Computed values

| compound | symmetry | theory | density ρ [g/cm3] | ΔE vs. competing phases [meV/atom] | atomization energy per atom [eV per atom] |
|---|---|---|---|---|---|
| cubic Na3SBr | #221 | r²SCAN | 2.12 | 134 | 2.86 |